Substitutional Si on the Hf site neighboring a N interstitial (Si_Hf–N_i) in monoclinic HfO2 (space group P21/c, #14) (charge 0, spin 1/2, about C1 symmetry, nucleus: N with 1 O at 1.33 Å, 1 Si at 1.87 Å and 2 Hf at 2.32 to 2.77 Å, part of the defect and with the most spin) was studied in hybrid DFT (HSE06) (remark: this charge is never the stable one), where its l = 1 component of the spin population in the atom's PAW sphere equals 0.480 electrons.
an O vacancy with added H near the interface of SiO2 on the polar faces of GaN (0.7 Å into the amorphous SiO2 from interface 1, the Ga face, (0001), of GaN against SiO2) was studied in hybrid DFT (HSE06) (remark: one site in one model), where its net spin magnetic moment in charge state -1 equals 0.00 μB, its nearest-neighbor distance of the H atom, to Ga, charge state -1 equals 1.545 Å and its IAO atomic charge of H for the defect in charge state -1 equals -0.11 e.
Within LAK ΔSCF on r²SCAN geometries, an In atom (with a share of the trapped electrons; neighbours O at 2.10, 2.21, 2.22 and 2.24 Å; nearest metal In at 2.80 Å; 4.08 Å from the defect) at interstitial H (charge -1; as a hydroxyl; nearest metals Ga at 2.4 Å, Ga at 2.5 Å, Zn at 2.5 Å, Ga at 2.6 Å and In at 2.7 Å) in melt-quenched amorphous InGaZnO4 (quench rate 3 K/ps) (remark: not checked against measurements; a learned potential made the glass; metals trap two of the electrons, and in HSE06 such forms are almost never as stable as charge +1; includes a lasting rearrangement of the glass; without the cell's charged background, about 0.2 eV higher per unit of positive charge) is found to have an In 3d XPS binding energy shift vs. the mean over In atoms in the defect-free film of -0.16 eV.
CCO_ads on ruthenium (10-11) was studied in rev-vdW-DF2, where its net Bader charge of the adsorbate equals -0.56 e, its Δφ on adsorption at 0.93 nm² per adsorbate equals 0.07 eV and its maximum harmonic vibrational wavenumber of the adsorbate equals 2067 cm^-1.
The model's 3 O atoms bonded to two In and one Zn in the amorphous InGaZnO4 in a stack of a-HfO2/a-InGaZnO4 stack was studied in PBEsol on HSE06 geometries (remark: atoms' shifts narrowly missed their lab check; one small model of the interface), where its mean O 1s chemical shift (initial state) from the average binding energy in the bulk-like region of the amorphous InGaZnO4 equals -0.50 eV, its minimum O 1s binding-energy shift in the initial-state approximation, referenced to the mean line inside the amorphous InGaZnO4 layer equals -0.62 eV and its maximum initial-state O 1s core-level shift relative to the mean line inside the amorphous InGaZnO4 equals -0.44 eV.
A C atom (bonded to 2 H and 2 C; C-C 1.53 Å; one of 4 alike) of gaseous (1,5-cyclooctadiene)(ethylcyclopentadienyl)iridium (Ir(EtCp)(cod)) (isolated-molecule calculation) was studied in HSE06 ΔSCF on r²SCAN+rVV10 geometries (remark: its lab check passed, but lacked some of these elements), where its C 1s binding energy (referenced to the vacuum level, calibrated to one measured line) equals 289.85 eV and its ΔBE(C 1s) vs. gas-phase CH4 (reference C bonded to 4 H) equals -0.99 eV.
Within r²SCAN+rVV10//rev-vdW-DF2, solid Sn(tBu)2(S2CNMe2)Cl (molecular crystal, P21/c, Z = 4 (primitive cell), ordered model of the disordered structure) (remark: the same calculation in rev-vdW-DF2 missed its lab check on differences between like compounds) is found to have an electronic sublimation energy (no vibrational corrections) of 137.1 kJ/mol and a molar enthalpy of sublimation at T = 298 K, taken as the electronic sublimation energy minus 2RT of 132.1 kJ/mol.
Within detailed balance with unit sticking on r²SCAN+rVV10//rev-vdW-DF2, Al(N(CH3)2)2(dmap) adsorbed on Al/Ni-terminated NiAl(110) (dmap: 1-dimethylamino-2-propoxide) (remark: the same calculation in rev-vdW-DF2 missed its lab check on binding energies) is found to have a log10(k_des/s⁻¹) at 200 °C of -6.5, a log10(k_des/s⁻¹) at 300 °C of -1.7 and a log10(k_des/s⁻¹) at 400 °C of 1.6.
Within DFT (r2SCAN), near-interfacial H_i defect in an a-Al2O3/a-InGa3Zn2O8 stack (z = 4.0 Å into a-InGa3Zn2O8 (z = 0 at interface 1), nearest bonded atoms 1 O at q = +1, 1 Ga and 1 Zn at q = -1) (remark: one site in one model; one charge is only metastable; the glass itself may hold the carrier; includes a wider rearrangement of the stack; the same calculation in HSE06 missed its lab check) is found to have a Fermi level above the amorphous InGa3Zn2O8 VBM at which charge states +1 and -1 have equal formation energy of 2.52 eV.
the gas-phase dissociative ionization e⁻ + c-C4H3F5 → C4H3F4⁺ (SMILES F[C]1CC(F)C1(F)F) + F + 2 e⁻ (parent molecule: 1,1,2,2,3-pentafluorocyclobutane) was studied in PBE0-D3(BJ)//ωB97X-D3(BJ), where its thermodynamic threshold (T = 0 K) equals 13.48 eV.
Within DFT (r2SCAN), an O atom (neighbours Zn at 1.95 Å (which has 4 O), Zn at 2.02 Å (4 O), In at 2.10 Å (6 O), In at 2.19 Å (4 O); 3.03 Å from the defect) at interstitial H (charge -1; as H on metal; nearest metals Zn at 1.7 Å, In at 1.9 Å, Zn at 2.7 Å, Ga at 2.9 Å and Zn at 3.4 Å) in amorphous mixed oxide of indium, gallium and zinc in the atomic proportions 1:1:2 (remark: not checked against measurements; a learned potential made the glass; usually not the lowest form at this charge; includes a lasting rearrangement of the glass; without the cell's charged background, about 0.2 eV higher per unit of positive charge; with the core hole its sign may differ) is found to have an initial-state O 1s core-level binding energy shift relative to the O average in the defect-free film of -0.21 eV and an initial-state O 1s core-level shift (CLS) from the same atom's binding energy in the pristine structure of 0.45 eV.
Within transition-state theory on r²SCAN+rVV10, the reaction SiMe3(NMe2) → C5H14NSi* + H* (by C-H scission, on the surface's metal atoms; SiMe3(NMe2) = (dimethylamino)trimethylsilane) on bare tetragonal W2N(001), of the β-Mo2N type (lateral cell area 1.46 nm², under 10 Pa of gas) (remark: this method missed its lab check on sticking probabilities; a structure isn't fully relaxed; the slab has a lower form) is found to have an Arrhenius Ea of the reaction from the adsorbed state at 250 °C of 0.33 eV, a log10(ν / s⁻¹) of the reaction out of the adsorbed state at 250 °C of 12.2, a log10(k/s⁻¹) from the adsorbed state at 250 °C of 9.0, a log10 of the rate constant of the reverse reaction in s⁻¹ at 250 °C of -2.6 and a base-10 logarithm of the reactive sticking coefficient, 250 °C of 0.0.
An In atom (bonded to 5 O; to 6 O without the defect; 3.50 Å from the defect) at interstitial H (charge -1; as H on metal; nearest metals In at 1.8 Å, In at 2.0 Å, Ga at 2.4 Å, In at 2.9 Å and In at 3.5 Å) in amorphous indium-gallium oxide (3:1 In:Ga) was studied in LAK on r²SCAN geometries (remark: such values missed their lab check, which had only other elements; a learned potential made the glass; usually not the lowest form at this charge; includes a lasting rearrangement of the glass), where its C_Q (e²qQ/h) of ¹¹⁵In equals -180 MHz.
Within r²SCAN+rVV10, Pca2₁ Hf0.5Zr0.5O2 with 12.5% Bi on cation sites, compensated by vacancies on 3.12% of O sites (fully relaxed, single Hf14Zr14Bi4O62 SQS) (remark: not checked against measurements) is found to have a bulk modulus (Voigt–Reuss–Hill average) of 174 GPa and a shear modulus (Voigt–Reuss–Hill average) of 83 GPa.
Within r²SCAN-D4/SMD//B3LYP-D4, Ga-P bond breaking by acid hydrolysis (H3O⁺, aqueous) in the Ga(OH)2(H2O)-PH2 cluster model of GaP (4 more waters included explicitly, 1 mol dm⁻³ etchant, proceeds by hydrolysis) (remark: this method missed its lab check; the metal has fewer neighbors than in many solids, so may react far more easily than its film; the metal may hold too few waters; ωB97M-V's barriers on metals are below measured ones) is found to have a Gibbs energy of activation at 25 °C taken as the largest increase from the reactants or any preceding minimum of 54.1 kJ/mol and a log10 of the Eyring rate constant per bond (s⁻¹) at 25 °C and 1 M etchant of 3.3.
Within hybrid DFT (HSE06), substitutional Te neighboring a vacancy (Te_Si–v_Si) in Si (charge -1, spin 1/2, about Cs symmetry, nucleus: Si with 3 Si at 2.35 to 2.36 Å and 1 Te at 2.62 Å, 4.52 Å from the atom with the most spin, mean of 2 alike) (remark: the isotropic part lacks core polarization) is found to have a smallest-magnitude principal value of the ²⁹Si hyperfine tensor of -5.74 MHz, a ²⁹Si hyperfine parameter A2 (principal values ordered by magnitude) of -5.91 MHz and a largest-magnitude principal value of the ²⁹Si hyperfine tensor of -15.4 MHz.
Within RPBE//rev-vdW-DF2, scission of surface-bound CH2OH into surface-bound CH2 and OH on Mo(111) (remark: not checked against measurements) is found to have a reaction energy with each species adsorbed separately of -1.28 eV.
A Ga atom (bonded to 5 O; 2.19 Å from the defect) at an O vacancy (charge +2; the missing O was bonded to 3 Ga; nearest metals Ga at 1.8 Å, Ga at 2.2 Å, Ga at 2.4 Å, Ga at 2.4 Å and Ga at 3.2 Å) in amorphous Ga2O3 was studied in DFT (r2SCAN) (remark: not checked against measurements; a learned potential made the glass; includes a lasting rearrangement of the glass; without the cell's charged background, about 0.2 eV higher per unit of positive charge; with the core hole its sign may differ), where its initial-state Ga 1s core-level binding energy shift relative to the Ga average in the defect-free film equals 0.35 eV and its initial-state Ga 1s core-level shift (CLS) from the same atom's binding energy in the pristine structure equals 0.33 eV.
The reaction In-O + H2O → In-OH + H-O of one molecule with one In-O bond in a-In2O3 (at one 2.15 Å bond picked as typical, with the attacked In bonded to 5 O, and the leaving O to 4 In at angles of 96°, 102° and 110° to the bond, before the molecule comes) was studied in r²SCAN+rVV10 (remark: a learned potential made the glass), where its net charge on the attacked In by Bader partitioning equals 1.91 e and its leaving O Bader charge equals -1.28 e.
Within RPBE, an isolated Mo adatom on Ta(110) with 25% Zr in the top layer (remark: not checked against measurements; the added element's arrangement is assumed) is found to have a minimum activation energy for surface diffusion by hopping of 1.348 eV.
A Zn atom (bonded to 4 O at 1.90 to 2.15 Å) in amorphous gallium-zinc oxide (1:2 Ga:Zn) (defect-free, melt-quenched sample 2) was studied in HSE06 on r²SCAN geometries (remark: such values missed their lab check; a learned potential made the glass), where its electric quadrupole interaction constant C_Q(⁶⁷Zn) equals 28.0 MHz.
Within DFT (r2SCAN), an O atom (bonded to 4 In; 3.23 Å from the defect) at an O vacancy holding one H (charge -1; as H on metal; the missing O was bonded to 2 In and 1 Ga; nearest metals In at 1.8 Å, In at 2.2 Å, Ga at 2.9 Å, Ga at 3.2 Å and Ga at 3.2 Å) in amorphous indium-gallium oxide (2:1 In:Ga) (remark: not checked against measurements; a learned potential made the glass; it may ionize in a larger cell; metals trap two of the electrons, and in HSE06 such forms are almost never as stable as charge +1; without the cell's charged background, about 0.2 eV higher per unit of positive charge; with the core hole its sign may differ) is found to have an initial-state O 1s core-level binding energy shift relative to the O average in the defect-free film of -0.11 eV and an initial-state O 1s core-level shift (CLS) from the same atom's binding energy in the pristine structure of -0.04 eV.
Within harmonic transition-state theory on rev-vdW-DF2, splitting of chemisorbed SiICH3 into adsorbed SiCH3 and an iodine adatom on Si-terminated Mo3Si(110) (remark: this method missed its lab check on barriers) is found to have a log10(kf/s⁻¹) at 200 °C of 12.2, a log10(kf/s⁻¹) at 300 °C of 12.3, a log10(kf/s⁻¹) at 400 °C of 12.4 and a log₁₀(k_−1/s⁻¹), reverse step, per site with θ = 1 for each reacting adsorbate, T = 300 °C of 10.3.
The reaction C5H7O2* + H2 → Hacac + H* at a full inhibitor layer of acetylacetone (enol) (bound by Hacac + OH* → C5H7O2* + H2O; 2.0 per nm²) on a-TiO2 with an OH site density of 4.1 sites/nm² (lateral cell area: 1.46 nm²) was studied in r²SCAN+rVV10 (remark: one patch of a glass that a learned potential made), where its dTS(H–O) of the bond formed in the reaction equals 1.22 Å, its dTS(H–Ti) of the bond formed in the reaction equals 1.83 Å, its H-H distance at the transition state, for a bond that the reaction breaks equals 0.98 Å, its O-Ti interatomic distance at the TS geometry (shorter of two bonds broken in the reaction) equals 2.01 Å, its oxygen–titanium distance in the transition state for the longer of the two such bonds broken in the reaction equals 3.22 Å and its lower limit of the transition-state imaginary frequency equals 550 cm^-1.
the gas-phase reaction Al(NHMe)3 → AlH(NHMe)2 + HN=CH2 was studied in PBE0-D3(BJ), where its modulus of the imaginary harmonic frequency of the transition structure equals 404 cm^-1, its r‡(C···H), breaking equals 1.925 Å, its r‡(Al···N), breaking equals 2.012 Å and its interatomic distance between aluminum and hydrogen in the transition state, for the bond that forms equals 1.687 Å.
The reaction Al(Me2amd)* + 2 F* → Al vacancy + AlF2(Me2amd)(g) (Me2amd = N,N'-dimethylacetamidinate) at a top Al atom (originally bonded to 3 O and 3 F) on fluorinated alpha-Al2O3(0001), 15.3 F/nm² (lateral cell area of 1.37 nm²) was studied in r²SCAN+rVV10 (remark: not checked against measurements), where its desorption energy (E_des) of the etch product equals 2.19 eV.
Within ωB97X-D3(BJ), a gas-phase ligand-exchange intermediate (reactants In(CH3)3 + Al(CH3)2Cl, products In(CH3)2Cl + Al(CH3)3) (2S+1 = 1, both reactant-side and product-side bonds present) is found to have an entropy with respect to the infinitely separated reactants (298 K, 1 bar) of -194.6 J/(mol K) and a net charge of the first reactant fragment from Hirshfeld population analysis of 0.16 e.
gaseous MoHF4 (name: tetrafluorohydridomolybdenum) was studied in ωB97X-D3(BJ), where its E_ZPE equals 0.454 eV, its harmonic frequency of the softest vibrational mode equals 132 cm^-1 and its highest harmonic vibrational frequency equals 2119 cm^-1.
Within r²SCAN+rVV10, the reaction [C5H7O2]* + WCl5 → Cl* + [C5H7O2]WCl4 at a full inhibitor layer of acetylacetone (enol) (bound by Hacac + NH2* → C5H7O2* + NH3; 3.4 per nm²), less one molecule per cell, on a-Si3N4 with an areal density of 4.3 per nm² for NH2 and 4.3 per nm² for NH (lateral cell area: 1.16 nm²) (remark: one patch of a glass that a learned potential made; the slab has a lower form) is found to have a r‡(W–O) for the reacting atoms of 2.09 Å, a r‡(Cl–Si) for the reacting atoms of 2.93 Å, a r‡(W–Cl) for the reacting atoms of 2.39 Å and a r‡(O–Si) for the reacting atoms of 2.15 Å.
Within hybrid DFT (HSE06), a Si vacancy defect (v_Si) in 4H-SiC (4H polytype, charge -3, spin 1/2, on the quasi-cubic site of Si, about Cs symmetry, nucleus: Si with 4 C at 1.84 to 1.90 Å, 1.84 Å from the atom with the most spin) (remark: the isotropic part lacks core polarization) is found to have a ²⁹Si isotropic hyperfine coupling constant of 31.2 MHz and a b(²⁹Si) (A∥ = a + 2b) of 0.99 MHz.
Within hybrid DFT (HSE06), Mg-doped m-HfO2 (P21/c), 6.25 cat% Mg, with 3.12% compensating O vacancies (fully relaxed, single Hf30Mg2O62 SQS) (remark: not checked against measurements) is found to have a pseudocubic lattice parameter, shortest axis of 5.130 Å, a middle pseudocubic lattice parameter of 5.150 Å and a longest edge of the pseudocubic cell of 5.292 Å.
Within r²SCAN+rVV10 + transition-state theory with a kT/h prefactor, non-defect Ga-O bond near the interface of a-InGaZn4O7 covered by a-Al2O3 (0.3 Å into the amorphous InGaZn4O7 from interface 1, total charge 0, reaction: Ga-O + H2 → Ga-H + H-O) (remark: one path at one site in one model; an end point may not be fully relaxed; not checked against measurements) is found to have a log10 of the ZPE-corrected forward rate constant in s⁻¹ at 125 °C of 0.9 and a log10 of the ZPE-corrected forward rate constant in s⁻¹ at 400 °C of 6.0.